First-principles data

cubic MnFe3Co4(211) slab in Im-3m by r2SCAN → surface energy 2.91 J/m²
hexagonal Zr2NbC3(10-14) slab in P6_3/mmc by r2SCAN → surface energy 2.37 J/m²
monoclinic AgMgGaSe3(112) slab in Cm by r2SCAN → surface energy 0.40 J/m²
monoclinic KFeS2(100) slab in P2_1/c by r2SCAN → surface energy 0.15 J/m²
hexagonal Ba2Pb(11-24) slab in P6_3/mmc by r2SCAN → surface energy 0.46 J/m²
cubic MgBeSi(210) slab in F-43m by r2SCAN → surface energy 1.15 J/m²
tetragonal PmCu2BS4(101) slab in I-42m by r2SCAN → surface energy 0.66 J/m²
MnTiGeO5 in P-1, (100) surface by r2SCAN+U → surface energy 0.90 J/m²